First-principles data

r²SCAN run on InGaZnO₄ (amorphous, low density, 5.53 g/cm³), Zn atom (bonded to 4 O; 2.45 Å from the defect) at an O vacancy holding one H (charge +1; as H on metal; the missing O was bonded to 3 Ga and 1 Zn; nearest metals Ga at 2.1 Å, Zn at 2.2 Å, Ga at 2.4 Å, Ga at 2.5 Å and Ga at 3.1 Å) (remark: not checked against measurements; a learned potential made the glass; the structure isn't a minimum in HSE06; without the cell's charged background, about 0.2 eV higher per unit of positive charge; with the core hole its sign may differ) finished: Zn 1s XPS binding energy shift (initial-state approximation) referenced to the mean of all Zn sites in the defect-free film = 0.01 eV, initial-state chemical shift of the Zn 1s XPS binding energy from the same atom's defect-free value = 0.13 eV